Compound; Space group; Theory; Energy of formation [eV/atom]
trigonal SnNiAuPd; P3m1; HSE06; -0.1